Q: What does r2SCAN+SOC give for the (10-10) surface of HfMoSi [P-62m] (18.2 Å film)?
A: The work function Φ is 4.10 eV.

Q: What does r2SCAN give for the (001) surface of SrPt$_{2}$Zn$_{4}$ [P4$_{2}$/mnm] (10.3 Å film)?
A: The mean density of states in a window of roughly ±0.2 eV centred on E$_{F}$ is 0.299 states/eV per atom.

Q: What does OFR2 give for a $\mathrm{Mo_{W}}$[0] center (site 1 of 2) in NbW$_{2}$MoTe$_{8}$ [P3m1] (36-atom cell)?
A: The mean density of states in a window of roughly ±0.4 eV centred on E$_{F}$ is 0.324 states/eV per atom.

Task: estimate the GW (G0W0@r2SCAN) result for Sc substituting for La in Ba2LaFeO6 [Fm-3m] (1 in 4).
Answer: calculated largest gap near E$_{F}$ 1.371 eV and calculated gap between the highest occupied and lowest unoccupied levels 1.371 eV